crystal, space group, case, method, remark, result
Ru4Ta3Ti, Im-3m, -, DFT (r2SCAN), -, mean density of states in a window of roughly ±0.4 eV centred on EF 1.226 states/eV per atom
monoclinic NbTe2, -, "substitutional Au impurity at the Nb site (Au_Nb) (site 2 of 2), 1 in every 9 substituted", vdW-DF2, -, mean density of states in a window of roughly ±0.4 eV centred on EF 0.543 states/eV per atom
NpFe4Al8, I4/mmm, "Si substituting for Al (14-fold site), 6.25% Si", HISS, -, mean density of states in a window of roughly ±0.4 eV centred on EF 0.246 states/eV per atom; degree of spin polarisation around EF -9.65 %; net spin magnetic moment per cell 27.4 Bohr magnetons; maximum local spin moment 3.626 Bohr magnetons
InPtRh2, I4/mmm, "neutral In-on-Pt antisite defect (In_Pt), 32 atoms per supercell", hybrid DFT (HSE06), -, mean density of states in a window of roughly ±0.4 eV centred on EF 0.651 states/eV per atom
Ba2In5Ga3, P-4m2, -, DFT-PBEsol, -, mean density of states in a window of roughly ±0.4 eV centred on EF 0.302 states/eV per atom
Ag2Au2Sn, Cm, -, SOGGA, -, mean density of states in a window of roughly ±0.4 eV centred on EF 0.279 states/eV per atom; ΔH_mix relative to Ag4Sn (I4/m) and Au4Sn (I4/m) -36.06 meV/atom
CN2Nb3, R32, -, rev-vdW-DF2, -, mean density of states in a window of roughly ±0.4 eV centred on EF 0.361 states/eV per atom
TiV8Mo3, P3m1, "W substituting for Mo (next to 3 Mo, 1 Ti and 12 V), 1 in 9", hybrid DFT (HSE06), -, mean density of states in a window of roughly ±0.4 eV centred on EF 0.442 states/eV per atom
Ga5IrU, P4/mmm, -, DFT (LDA), -, mean density of states in a window of roughly ±0.4 eV centred on EF 0.816 states/eV per atom
Fe9ScTa2, C2/m, "substitutional Pb impurity at the Ta site (Pb_Ta), 1 in every 6 substituted", DFT-PBEsol, -, mean density of states in a window of roughly ±0.4 eV centred on EF 1.094 states/eV per atom; degree of spin polarisation around EF -6.82 %; net spin magnetic moment per cell 39.09 Bohr magnetons; maximum local spin moment 1.955 Bohr magnetons
NiPt, C2/m, "substitutional Zn impurity at the Ni site (Zn_Ni) (next to 4 Ni and 8 Pt), 1 in every 16 substituted", DFT-PBEsol, doubtful: it relaxed to a cell whose proportions differ from the given one's by over 8%, mean density of states in a window of roughly ±0.4 eV centred on EF 1.444 states/eV per atom; degree of spin polarisation around EF -37.23 %; net spin magnetic moment per cell 13.53 Bohr magnetons; maximum local spin moment 0.710 Bohr magnetons
Sc3Sn, Pm-3m, -, DFT (r2SCAN), -, mean density of states in a window of roughly ±0.4 eV centred on EF 1.551 states/eV per atom; Voigt–Reuss–Hill shear modulus 29.67 GPa; isotropic Young's modulus in the Voigt–Reuss–Hill (VRH) scheme 77.60 GPa; elastic stiffness constant C11 91.70 GPa; elastic stiffness constant C12 55.04 GPa; elastic stiffness constant C44 40.98 GPa
MgIrO4, P21/c, "neutral O interstitial, 24-atom cell", DFT-PBEsol, -, mean density of states in a window of roughly ±0.4 eV centred on EF 0.619 states/eV per atom
Ni2PtSn4, R-3m, -, HISS, -, mean density of states in a window of roughly ±0.4 eV centred on EF 0.261 states/eV per atom
AlAs2B6InSb6, Fmm2, -, DFT (r2SCAN), -, mean density of states in a window of roughly ±0.4 eV centred on EF 0.087 states/eV per atom; ΔH_mix relative to B3AlSb3As (Pmm2) and B3InSb3As (Pmm2) 3.323 meV/atom
Ta5Nb7, Cmmm, "neutral Nb-on-Ta antisite (site 2 of 3), 24-atom cell", r2SCAN-L, -, mean density of states in a window of roughly ±0.4 eV centred on EF 1.409 states/eV per atom